First-principles data

Co5 Pt6 W1 (010) in Cmmm, film thickness 5.7 Å / DFT (PBEsol) / density of states within about 0.2 eV of the Fermi energy 1.379 states/eV per atom / spin polarisation near the Fermi level -62.53 % / maximum local spin moment 1.923 Bohr magnetons
antiferrodistortive SrTiO3, Sr-site Bi, 1 out of 8 / HSE06 hybrid DFT (remark: doubtful) / M_tot per cell 0.500 Bohr magnetons / maximum local spin moment 0.068 Bohr magnetons